a-InGaZnO4 model prepared by cooling at 270 K/ps, O atom (neighbours Ga at 1.83 Å (which has 4 O), Ga at 1.93 Å (5 O), Zn at 1.95 Å (4 O)), defect-free, quenched sample 4 | LAK ΔSCF on r²SCAN geometries (remark: not checked against measurements; a learned potential made the glass) | O 1s BE shift vs. mean O BE of the defect-free film: 0.52 eV
alpha-quartz SiO2 (space group P3221), Mg on Si's site next to a vacancy of O, charge 0, atom: O with 1 Si at 1.55 Å and 1 Mg at 1.82 Å, 1.8 Å from the defect | HSE06 ΔSCF on r²SCAN geometries (remark: such values missed their lab check; an unsure alignment) | O 1s binding energy shift with respect to the pristine bulk: -2.59 eV
hydroxylated (-111) face of monoclinic-phase HfO2 bearing 2.3 terminal and 2.3 bridging OH groups per square nanometer, O atom (in C3H9HfO3; bonded to C and Hf) of the adsorbed product of the step O-H* + Hf(OMe)4 → O-Hf(OMe)3* + MeOH, coverage 0.76 per nm² | r²SCAN ΔSCF on r²SCAN+rVV10 geometries (remark: not checked against measurements; the product may have lower forms) | O 1s CLS vs. the central O of C–O–Hf in gaseous Hf(OMe)4: -0.09 eV | initial-state part of the O 1s shift (relative to O bonded to C and Hf in gaseous Hf(OMe)4): 0.91 eV | final-state (screening) part of the O 1s shift (relative to O bonded to C and Hf in gaseous Hf(OMe)4): -1.00 eV
amorphous InGaZnO4 with an amorphous Al2O3 overlayer, O atom (bonded to 1 H at 0.99 Å, 1 Zn at 2.04 Å and 2 In at 2.22 to 2.30 Å; bonded to the added H; 2.9 Å into the amorphous InGaZnO4 from the interface) at an O vacancy with added NH (charge +2; 1.4 Å into the amorphous InGaZnO4 from the interface) in a stack | r²SCAN ΔSCF on HSE06 geometries (remark: atoms' shifts narrowly missed their lab check; one small model of the interface; includes a wider rearrangement of the stack; the passivant doesn't stay bonded at the defect) | defect-induced shift in the O 1s binding energy of the same atom: 1.71 eV
clean Ge(100)-p(2×2) with buckled dimers, O atom (bonded to C, and to Ge of the surface) of intact adsorbed HCOOH, coverage 0.78 per nm² | HSE06 ΔSCF on r²SCAN+rVV10 geometries (remark: not checked against measurements; less sure, as electrons probably drifted into a level that the hole pulls down) | O 1s binding energy minus that of O bonded to C in gaseous HCOOH: -0.93 eV
alpha-aluminum(III) oxide (space group R-3c), lanthanum replacing aluminum (LaAl), charge 0, atom: O with 3 Al at 1.83 to 1.94 Å and 1 La at 2.48 Å, 2.5 Å from the defect | HSE06 ΔSCF on r²SCAN geometries (remark: such values missed their lab check) | O 1s binding energy shift with respect to the pristine bulk: -0.57 eV
In2O3 (amorphous), O atom (neighbours In at 2.06 Å (which has 5 O), In at 2.26 Å (6 O), In at 2.33 Å (6 O), In at 2.37 Å (6 O)), defect-free, quenched sample 3 | r²SCAN ΔSCF (remark: not checked against measurements; a learned potential made the glass) | O 1s BE shift vs. mean O BE of the defect-free film: -0.01 eV
SiO2 on Si(001) (model 2), O atom (bonded to 2 Si at 1.61 to 1.65 Å with an angle of 138°; 2.4 Å from the defect's centre; 0.3 Å into the amorphous SiO2 from the interface) at an O vacancy with added H (charge 0; spin moment 1 μB; 1.1 Å into the Si from the interface) in a stack | PBEsol ΔSCF on HSE06 geometries (remark: atoms' shifts narrowly missed their lab check; one small model of the interface; the mean of any spin-split line; the passivant doesn't stay bonded at the defect) | O 1s CLS vs. mean BE inside defect-free a-SiO2: -0.93 eV